PET-OMat-S (machine-learned potential) gives CaPd3Zn2 [P6/mmm] (remark: doubtful: the cell and its end members may not have kept one structure) an energy of mixing from CaPd5 and CaZn5 in the P6/mmm structure of -324.9 meV/atom.